## bare Ir(111) slab, O atom (bonded to O, and to Ir of the surface; one of 2 alike) of intact adsorbed O3, at a coverage of 0.98/nm²
r2SCAN ΔSCF on r2SCAN+rVV10 geometries results
remark: at best metastable, as a reacted form is lower
binding energy of the O 1s photoemission line (zero at the Fermi level, calibrated using one measured line): 530.56 eV

## dissociation of BHN(C(CH3)(NCH(CH3)2))(CH(CH3)2)* into iPr-amd* and BH* on the Co(0001) surface, iPr-amd: N,N'-diisopropylacetamidinate
harmonic transition-state theory on optB88-vdW//rev-vdW-DF2 results
remark: the same calculation in rev-vdW-DF2 missed its lab check on barriers
log10 of the forward rate constant in s⁻¹ at 200 °C: 0.5
log10 of the forward rate constant in s⁻¹ at 300 °C: 2.6
log10 of the forward rate constant in s⁻¹ at 400 °C: 4.2
log₁₀(k_−1/s⁻¹), reverse step, per site with θ = 1 for each reacting adsorbate, T = 300 °C: 7.8

## F–Hf pair (neutral atoms, isolated), lowest-lying state found, measured from the free-atom dissociation limit
scalar-relativistic r2SCAN results
remark: not checked against measurements
interatomic potential at 0.2 Å: 10152.2 eV
interatomic potential at 0.25 Å: 6207.8 eV
interatomic potential at 0.3 Å: 4016.8 eV
interatomic potential at 0.35 Å: 2669.1 eV
interatomic potential at 0.4 Å: 1830.6 eV
interatomic potential at 0.45 Å: 1295.9 eV

## hydroxylated monoclinic ZrO2(-111), with 4.5 bridging OH per nm², reaction Mo(CO)6 → Mo(CO)5* + CO, 1.33 nm² cell
r2SCAN+rVV10 results
remark: not checked against measurements
adsorbed-product state energy with respect to the isolated reactants: -0.34 eV
E(separated products) − E(separated reactants): -0.08 eV
desorption energy E_des of the gas-phase product: 0.27 eV

## Sr3Tl5 [#63], at the r2SCAN equilibrium geometry, lattice constants ordered b < a < c
DFT (r2SCAN) results
v_F (Fermi-surface average): 4.73 ×10⁵ m/s

## SiH2Cl2 adsorbed on Ru(0001), with a quarter layer of O in hcp hollows (2×2), coverage 0.99 per nm², intact
vdW-DF2 results
remark: at best metastable, as a reacted form is lower in r2SCAN+rVV10
shortest adsorbate–surface Cl–Ru distance: 2.86 Å

## heavily germanium-doped InP (F-43m, 1.2×10²¹ dopant atoms/cm³ on 6.25% of the phosphorus sites), periodic impurity array (q = 0), undoped r2SCAN+rVV10 latt. params., w/o SOC
TASK on r2SCAN geometries results
remark: the same calculation in HSE06 missed its lab check
calculated dopant-induced band-gap change ΔE_g between host-derived band edges: -0.171 eV

## bare C54-TiSi2(001) vs. a-SiO2 (4.1 OH/nm²), initial uptake of MoOCl4 with no inhibitor, 10 Pa precursor partial pressure
transition-state theory on optB88-vdW//r2SCAN+rVV10 (no better than guessing on published processes) results
remark: r2SCAN+rVV10 missed its lab check on sticking probabilities; first steps on ideal surfaces, not a film's selectivity; one patch of a glass that a learned potential made; the slab has a lower form; this approach missed its lab check on selectivity; uptake on TiSi2(001) may be too high
log10(rate on TiSi2(001) / rate on SiO2) at 250 °C: 1.1
log10(rate on TiSi2(001) / rate on SiO2) at 400 °C: 1.9
log10(rate on TiSi2(001) / rate on SiO2) at 550 °C: 2.4

## an isolated pair of neutral H and K atoms, lowest electronic state found, relative to the separate atoms
scalar-relativistic MP2 results
remark: not checked against measurements
interatomic potential at 1.3 Å: 2.604 eV
interatomic potential at 1.4 Å: 1.408 eV
interatomic potential at 1.5 Å: 0.492 eV
interatomic potential at 1.6 Å: -0.198 eV
interatomic potential at 1.8 Å: -1.065 eV

## Si [#227], primary knock-on silicon atom, primary knock-on atom with 4 bonds to Si, given 13.1 eV of kinetic energy along [-0.46 -1 -0.53], 60° from head-on with a bonded neighbor, aimed 0.8 Å wide of the Si atom 4.4 Å ahead, one 144-atom simulation at 0 K
r2SCAN molecular dynamics results
remark: from the last frame, without relaxing
number of silicon vacancies remaining: 1
residual misplaced atom count (interstitial, shifted or anti-site): 1
number of atoms relocated to another lattice site of their own species: 1
final displacement of the primary knock-on atom: 4.9 Å

## gas-phase dissociative ionization e⁻ + PMe2(NHtBu) → PMe2 + NHtBu⁺ (rearranged) + 2 e⁻
PBE0-D3(BJ)//ωB97X-D3(BJ) results
remark: not checked against measurements
0 K thermochemical limit for the reaction: 8.04 eV

## borophosphosilicate glass with three B and two P to 14 Si (modelled as Si28B6P4O75), reaction P-O + NH3 → P-NH2 + H-O of one molecule with one P-O bond, at one 1.58 Å bond picked as typical, with the attacked P bonded to 4 O, and the leaving O to 1 B and 1 P at an angle of 140° to the bond
r2SCAN+rVV10 results
remark: the glass is a bond-switching model; other bonds change too; rough, as the saddle's unstable mode wasn't resolved
ZPE of the transition state minus that of the free gas and the empty glass: 0.13 eV

## gaseous AlH3(CO), name: carbonyltrihydridoaluminium
ωB97X-D3(BJ) results
Al(center)–H(ligand) distance: 1.589 Å
r(Al-C): 2.218 Å
angle subtended at Al by C and H: 95 °
hydrogen–aluminum–hydrogen angle: 119 °

## bare Ru(0001) versus methylated amorphous SiO2 (SiOCH model) with 2.8 Si-CH3 per nm² and 1.4 OH per nm², initial uptake of bis(ethylcyclopentadienyl)ruthenium after the inhibitor CF3COOH (100 Pa; a layer with a one-molecule gap in each cell wherever it stays), 10 Pa precursor partial pressure
transition-state theory on optB88-vdW//r2SCAN+rVV10 (no better than guessing on published processes) results
remark: r2SCAN+rVV10 missed its lab check on sticking probabilities; first steps on ideal surfaces, not a film's selectivity; one patch of a glass that a learned potential made; the limits are for a further step that takes 1 s or no time; the slab may have a lower form; this approach missed its lab check on selectivity
lower limit of log10 of the uptake-rate ratio Ru(0001)/SiOCH at 150 °C: -0.9
upper estimate of log10 of the uptake rate on Ru(0001) relative to SiOCH at 150 °C: 2.8

## C54 TiSi2 [#70], manganese at the titanium position (MnTi)
DFT-PBEsol results
remark: not checked against measurements
ΔE^f (hydrostatic, ΔV/V_0 = -1.5%): -121 meV
ΔE^f (hydrostatic, ΔV/V_0 = +1.5%): 117 meV
E_f(ε) − E_f(0) for biaxial strain ε = -2% in the (001) plane: -308 meV
E_f(ε) − E_f(0) for biaxial strain ε = +2% in the (001) plane: 231 meV
formation energy relative to the unstrained crystal at -1% strain under [100] uniaxial stress: -66 meV
formation energy relative to the unstrained crystal at +1% strain under [100] uniaxial stress: 58 meV

## a-GaZnO (Ga:Zn = 5:1), O atom (bonded to 4 Ga; 2.78 Å from the defect) at an O vacancy holding one H (charge +1; as H on metal; the missing O was bonded to 2 Ga and 1 Zn; nearest metals Ga at 1.9 Å, Ga at 2.0 Å, Ga at 3.2 Å, Ga at 3.3 Å and Zn at 3.5 Å)
DFT (r2SCAN) results
remark: not checked against measurements; a learned potential made the glass; without the cell's charged background, about 0.2 eV higher per unit of positive charge; with the core hole its sign may differ
initial-state chemical shift of the O 1s binding energy from its mean in the defect-free film: 0.33 eV
O 1s binding energy shift without final-state effects, relative to the same atom in the absence of the defect: 0.07 eV